{"formula": "Cl4 H2 Pb2", "sg": "P2₁/c, #14", "xc": "r²SCAN+rVV10", "crystallographic density Dx [g/cm^3]": 4.480, "nearest-neighbor distance averaged over all atoms [Å]": 1.976, "length of lattice vector a [Å]": 8.974, "b-axis lattice constant [Å]": 5.713, "lattice parameter c [Å]": 9.267, "β (conventional cell) [°]": 119.4}
{"formula": "ordered Hf₂Te₂.₅S₀.₅", "sg": "C2/m, #12", "xc": "r2SCAN", "crystallographic density Dx [g/cm^3]": 8.837, "nearest-neighbor distance averaged over all atoms [Å]": 2.694, "b-axis lattice constant [Å]": 3.869, "lattice parameter c [Å]": 7.918, "β (conventional cell) [°]": 102.5}
{"formula": "Al1 Br1 F1", "sg": "P1̄, #2", "xc": "rev-vdW-DF2", "crystallographic density Dx [g/cm^3]": 3.177, "nearest-neighbor distance averaged over all atoms [Å]": 2.020, "length of lattice vector a [Å]": 3.762, "b-axis lattice constant [Å]": 4.878, "lattice parameter c [Å]": 7.541, "Al-site bond distance averaged over the first neighbor shell [Å]": 1.827}
{"formula": "Ta5 Zr2", "sg": "I4/mmm, #139", "xc": "r2SCAN", "crystallographic density Dx [g/cm^3]": 13.21, "nearest-neighbor distance averaged over all atoms [Å]": 2.884, "length of lattice vector a [Å]": 3.339, "lattice parameter c [Å]": 24.52, "mean distance between the zirconium site and the 14 closest atoms [Å]": 3.253}
{"formula": "SbS", "sg": "C2/c", "case": "at 3 GPa", "xc": "r²SCAN+D3(BJ)", "crystallographic density Dx [g/cm^3]": 5.200, "nearest-neighbor distance averaged over all atoms [Å]": 2.466, "mean distance between the antimony site and the 2 closest atoms [Å]": 2.479}
{"formula": "Co1 Mn1", "sg": "P3̄m1, #164", "xc": "PBEsol", "crystallographic density Dx [g/cm^3]": 8.732, "nearest-neighbor distance averaged over all atoms [Å]": 2.386, "length of lattice vector a [Å]": 3.933, "lattice parameter c [Å]": 9.702, "mean distance between the manganese site and the 8 closest atoms [Å]": 2.406}
{"formula": "C12F8AuN5O3", "sg": "C2", "xc": "rVV10", "crystallographic density Dx [g/cm^3]": 2.648, "nearest-neighbor distance averaged over all atoms [Å]": 1.329, "length of lattice vector a [Å]": 20.19, "b-axis lattice constant [Å]": 7.308, "lattice parameter c [Å]": 5.212, "β (conventional cell) [°]": 94.56}
{"formula": "Al8 Nb1", "sg": "I4/mmm, #139", "xc": "r2SCAN", "crystallographic density Dx [g/cm^3]": 3.545, "nearest-neighbor distance averaged over all atoms [Å]": 2.784, "length of lattice vector a [Å]": 8.720, "lattice parameter c [Å]": 3.803, "mean distance between the niobium site and the 12 closest atoms [Å]": 2.814}